First-principles data

formula & system & functional & remark & result \\
\hline
a free-standing (001) film of 5 cation layers cut from θ (C2/m) Al2O3 & indexed on a 11.8 × 2.9 × 5.6 Å cell, bare & one-shot HSE06 on r2SCAN+rVV10 orbitals and geometries & this method missed its lab check; the k-mesh can miss a band edge & bulk-based ionization potential (IP) of the surface with higher E_vac 9.40 eV; ionization energy from the bulk VBM at the surface with the lower vacuum level 9.06 eV \\
T-phase (P42/nmc) Hf0.5Zr0.5O2 (101) film with 5 layers of metal ions and vacuum on both sides & clean slab, Hf and Zr on alternating planes, indexed to a 3.6 × 3.6 × 5.2 Å bulk cell & one-shot HSE06 on r2SCAN+rVV10 orbitals and geometries & not checked against measurements; the k-mesh can miss a band edge & ionisation potential averaged over the two faces 7.88 eV; electron affinity averaged over both surfaces 2.25 eV; theoretical band gap E_g (counting any surface states) 5.63 eV \\